{"formula": "MnBiAgCl6", "sg": "P-31c", "xc": "r2SCAN+U+rVV10 shifted to the HSE06 gap", "n_o(589 nm)": 2.11, "index of refraction for c-polarized light (589 nm)": 2.05}
{"formula": "Bi2Si2O7", "sg": "C2/m", "xc": "r2SCAN shifted to the HSE06 gap + SOC", "refractive index (589 nm, nearly ⊥ ab plane)": 2.03, "n (E ∥ b, λ = 589 nm)": 2.10, "refractive index at 589 nm in a direction 5° from the a axis": 2.14}
{"formula": "Al2Cu2SeS3", "sg": "C2", "xc": "r2SCAN shifted to the HSE06 gap", "refractive index for 589 nm light polarised parallel to the a-axis": 2.52, "n (E ∥ b, λ = 589 nm)": 2.54, "RI (λ = 589 nm, ⊥ ab plane)": 2.54}
{"formula": "Cs2H3AsSeO8", "sg": "P-1", "xc": "r2SCAN shifted to the HSE06 gap", "refractive index at 589 nm in a direction 30° from the a axis": 1.57, "index of refraction at 589 nm for light polarized 48° from the c-axis": 1.59, "index of refraction at 589 nm for light polarized 44° from the c-axis": 1.62}
{"formula": "Ac2NSeBr", "sg": "C2/m", "xc": "r2SCAN+rVV10 shifted to the HSE06 gap", "refractive index (589 nm, nearly ⊥ ab plane)": 2.31, "n (E ∥ b, λ = 589 nm)": 2.45, "refractive index at 589 nm in a direction 8° from the a axis": 2.48}
{"formula": "Mn2CoSr4O9", "sg": "P1", "xc": "r2SCAN+U shifted to the HSE06 gap", "RI (λ = 589 nm, close to the ac-plane normal)": 2.11, "index of refraction at 589 nm for light polarized 3° from the c-axis": 2.11, "refractive index for 589 nm light polarised parallel to the a-axis": 2.24}
{"formula": "V5Rb3O14", "sg": "P31m", "xc": "r2SCAN shifted to the HSE06 gap", "n_o(589 nm)": 2.18, "index of refraction for c-polarized light (589 nm)": 2.00}
{"formula": "Ba12Cl5F19", "sg": "P-62m", "xc": "r2SCAN shifted to the HSE06 gap", "n_o(589 nm)": 1.63, "index of refraction for c-polarized light (589 nm)": 1.64}
{"formula": "C12H19N3O5", "sg": "C2", "xc": "r2SCAN+rVV10 shifted to the HSE06 gap", "n (E ∥ b, λ = 589 nm)": 1.54, "refractive index at 589 nm nearly parallel to a*": 1.68, "index of refraction at 589 nm for light polarized 10° from the c-axis": 1.79}
{"formula": "potassium lead tribromide", "sg": "Cmcm", "xc": "r2SCAN+rVV10 shifted to the HSE06 gap", "refractive index for 589 nm light polarised parallel to the a-axis": 2.10, "n (E ∥ b, λ = 589 nm)": 2.08, "index of refraction for c-polarized light (589 nm)": 2.12}
{"formula": "Ga2Rb2Sb2O7", "sg": "P-3m1", "xc": "r2SCAN shifted to the HSE06 gap", "n_o(589 nm)": 1.84, "index of refraction for c-polarized light (589 nm)": 1.77}
{"formula": "Rb2KVS4", "sg": "Pmmn", "xc": "r2SCAN+rVV10 shifted to the HSE06 gap", "refractive index for 589 nm light polarised parallel to the a-axis": 2.50, "n (E ∥ b, λ = 589 nm)": 2.34, "index of refraction for c-polarized light (589 nm)": 2.31}